Simulation summary

PBE+D3(BJ) gives Hf₃ZrS₄Se₄ (P3m1, No. 156) ((0001) in-plane biaxial strain of +1.6%) a strain perpendicular to the (0001) plane of -0.667 %.
DFT (PBE) predicts that Si₅C₃Ge₂ (R3m, No. 160) ((0001) in-plane biaxial strain of +2%) has a strain perpendicular to the (0001) plane of -1.348 %.
DFT (PBEsol) gives merenskyite (palladium ditelluride) ((0001) in-plane biaxial strain of +2.4%) a strain perpendicular to the (0001) plane of -2.849 %.
DFT (PBE) gives GaAl₂N₃ (P3m1, No. 156) ((0001) in-plane biaxial strain of +3%) a strain perpendicular to the (0001) plane of -1.058 %.
DFT (PBEsol) gives δ-WN (P-6m2) (+2% biaxial strain in the (0001) plane) a strain perpendicular to the (0001) plane of -1.505 %.
DFT (PBEsol) gives ZrN (zirconium nitride) (P6₃/mmc, No. 194) ((0001) in-plane biaxial strain of -4.5%) a strain perpendicular to the (0001) plane of 2.686 %.
DFT (PBE) gives Sr₂CaO₃ (P3̄m1, No. 164) ((0001) in-plane biaxial strain of -1.2%) a strain perpendicular to the (0001) plane of 0.708 %.
r2SCAN meta-GGA predicts that ZrTaNb₂N₄ (P3m1, No. 156) ((0001) in-plane biaxial strain of +2.4%) has a strain perpendicular to the (0001) plane of -1.149 %.
PBE+D3(BJ) predicts that In₃GaSe₃S (P3m1, No. 156) ((0001) in-plane biaxial strain of -1%) has a strain perpendicular to the (0001) plane of 0.664 %.
PBE+D3(BJ) predicts that NbWSe₃Te (P3m1, No. 156) ((0001) in-plane biaxial strain of +0.75%) has a strain perpendicular to the (0001) plane of -0.326 %.
DFT (PBE) gives Ge15Si (P3m1) (-2.4% biaxial strain in the (0001) plane) a strain perpendicular to the (0001) plane of 0.866 %.
DFT (PBE) gives 21R-silicon carbide ((0001) in-plane biaxial strain of +2.4%) a strain perpendicular to the (0001) plane of -0.432 %.
DFT (PBE) gives hexagonal tungsten carbide (P6̄m2, No. 187) ((0001) in-plane biaxial strain of -0.5%) a strain perpendicular to the (0001) plane of 0.183 %.
DFT (PBEsol) predicts that Hf₂V₃N₅ (R3̄m, No. 166) ((0001) in-plane biaxial strain of +0.8%) has a strain perpendicular to the (0001) plane of -0.742 %.
PBE+D3(BJ) predicts that Ga₄TeSeS₂ (P3m1, No. 156) ((0001) in-plane biaxial strain of -1.2%) has a strain perpendicular to the (0001) plane of 0.795 %.
DFT (PBEsol) predicts that AlBNP (P3m1, No. 156) ((0001) in-plane biaxial strain of -2%) has a strain perpendicular to the (0001) plane of 0.617 %.
DFT (PBE) gives Cd₄S₃Se (R3m, No. 160) ((0001) in-plane biaxial strain of -1%) a strain perpendicular to the (0001) plane of 0.836 %.
DFT (PBEsol) predicts that NaLiNb₂O₆ (R3, No. 146) ((0001) in-plane biaxial strain of -1%) has a strain perpendicular to the (0001) plane of 0.632 %.
DFT (PBEsol) predicts that CoNi₃Al₄ (R3̄m, No. 166) ((0001) in-plane biaxial strain of +1.5%) has a strain perpendicular to the (0001) plane of -0.716 %.
DFT (PBE) predicts that In6AlSb7 (R3) (-2.4% biaxial strain in the (0001) plane) has a strain perpendicular to the (0001) plane of 1.412 %.
DFT (PBE) gives K₂CdSe₂O₆ (R3̄m, No. 166) ((0001) in-plane biaxial strain of -1%) a strain perpendicular to the (0001) plane of 0.701 %.
DFT (PBE) predicts that In₆GaAs₇ (R3m, No. 160) ((0001) in-plane biaxial strain of +0.5%) has a strain perpendicular to the (0001) plane of -0.287 %.
DFT (PBEsol) predicts that ZrSiC₂ (P3m1, No. 156) ((0001) in-plane biaxial strain of +2%) has a strain perpendicular to the (0001) plane of -1.303 %.
r2SCAN meta-GGA predicts that Sc2YInO6 (R3) (+1% biaxial strain in the (0001) plane) has a strain perpendicular to the (0001) plane of -0.974 %.
r2SCAN meta-GGA predicts that Ru₂PtNi (P3m1, No. 156) ((0001) in-plane biaxial strain of -1.5%) has a strain perpendicular to the (0001) plane of 1.263 %.
rev-vdW-DF2 predicts that hexagonal GST-147 ((0001) in-plane biaxial strain of -1.5%) has a strain perpendicular to the (0001) plane of 1.667 %.
DFT (PBE) gives Hf2S (P63/mmc) (-0.8% biaxial strain in the (0001) plane) a strain perpendicular to the (0001) plane of 0.568 %.
PBE+D3(BJ) predicts that In₃GaSe₂S₂ (P3m1, No. 156) ((0001) in-plane biaxial strain of +3%) has a strain perpendicular to the (0001) plane of -2.627 %.
DFT (PBE) gives TiCrAlC (P3̄m1, No. 164) ((0001) in-plane biaxial strain of -2%) a strain perpendicular to the (0001) plane of 1.306 %.
DFT (PBE) predicts that Zn3InAlO6 (R3m) (+1% biaxial strain in the (0001) plane) has a strain perpendicular to the (0001) plane of -0.823 %.
DFT (PBE) gives Au5Ag2 (R-3m) (-0.75% biaxial strain in the (0001) plane) a strain perpendicular to the (0001) plane of 0.797 %.
DFT (PBE) gives alpha-bismuth ferrite ((0001) in-plane biaxial strain of +0.5%) a strain perpendicular to the (0001) plane of -0.361 %.